DFT results

| compound | symmetry | system | method | density of electronic states g(E) within roughly 0.2 eV on either side of the Fermi level [states/eV per atom] | degree of spin polarisation around E$_{F}$ [%] | largest on-site spin moment [Bohr magnetons] |
|---|---|---|---|---|---|---|
| MgTmSn(100) slab | I4/mmm | thickness t = 4.4 Å | PBEsol | 3.447 | -76.46 | 1.256 |